Calculated properties

NaIn in Fd-3m by r²SCAN → mean energy of a set of vacancies 0.12 eV
NiPd2 in I4/mmm by r²SCAN → mean energy of a set of vacancies 1.32 eV
tetragonal MnNb2 in I4/mmm by r²SCAN → mean energy of a set of vacancies 1.92 eV
orthorhombic SiW2 in Fddd by r²SCAN → mean energy of a set of vacancies 2.01 eV
Ca2ZnGe in P21/m by r²SCAN → mean energy of a set of vacancies 1.52 eV
Ni2Si3 in P63/mmc by r²SCAN → mean energy of a set of vacancies 1.68 eV
PuNi3-type Fe3Gd in R-3m by r²SCAN → mean energy of a set of vacancies 1.95 eV
monoclinic Au2Bi2Tl in C2/m by r²SCAN → mean energy of a set of vacancies 0.76 eV
Cu5Au6 in Immm by r²SCAN → mean energy of a set of vacancies 0.49 eV
orthorhombic CuIrLu in Imma by r²SCAN → mean energy of a set of vacancies 1.60 eV
tetragonal Fe2Ga3 in I4/mmm by r²SCAN → mean energy of a set of vacancies 0.31 eV
tetragonal CoGe5Mn2 in P-4n2 by r²SCAN → mean energy of a set of vacancies 0.30 eV
orthorhombic CuPt2Ta in Pmmn by r²SCAN → mean energy of a set of vacancies 1.66 eV
tetragonal Al3Tc4 in I4/mmm by r²SCAN → mean energy of a set of vacancies 2.09 eV
orthorhombic Ge4Ti5 in Pnma by r²SCAN → mean energy of a set of vacancies 1.76 eV
cubic Al3Co3Si4 in Im-3m by r²SCAN → mean energy of a set of vacancies 2.02 eV
Ag4In in Pnma by r²SCAN → mean energy of a set of vacancies 0.41 eV
orthorhombic Cu5Ga7La in Imm2 by r²SCAN → mean energy of a set of vacancies 0.44 eV
Fe5Pd7 in P4/mmm by r²SCAN → mean energy of a set of vacancies 1.25 eV
tetragonal Ge2Hf3 in P4/mbm by r²SCAN → mean energy of a set of vacancies 2.50 eV
Sc2NiSi3 in Fmmm by r²SCAN → mean energy of a set of vacancies 1.92 eV
hexagonal GeMn3Ta2 in P63/mmc by r²SCAN → mean energy of a set of vacancies 2.54 eV
tetragonal pentaniobium trisilicide (Nb5Si3) in I4/mcm by r²SCAN → mean energy of a set of vacancies 2.21 eV
hexagonal CuMg4Ni in P6222 by r²SCAN → mean energy of a set of vacancies 1.30 eV
rhombohedral ErFe9Zr2 in R-3m by r²SCAN → mean energy of a set of vacancies 2.34 eV
hexagonal Ni3Zn in P63/mmc by r²SCAN → mean energy of a set of vacancies 1.45 eV
orthorhombic CoNi in Pmma by r²SCAN → mean energy of a set of vacancies 1.77 eV
tetragonal AlFeMn in P4/nmm by r²SCAN → mean energy of a set of vacancies 1.22 eV
tetragonal Al2Cu4Y in I4/mmm by r²SCAN → mean energy of a set of vacancies 1.11 eV
tetragonal Ge2MgY2 in P4/mbm by GGA-PBEsol → mean energy of a set of vacancies 2.03 eV
YCr2Al20 in Fd-3m by r²SCAN → mean energy of a set of vacancies 0.48 eV
cubic Ga16Hf6Pd7 in Fm-3m by r²SCAN → mean energy of a set of vacancies 0.05 eV